[ωB97X-D3(BJ)] gaseous ScH(vinyl)2⁺, doublet, rearranged, cation of: hydridodivinylscandium: shortest Sc–H interatomic distance = 1.767 Å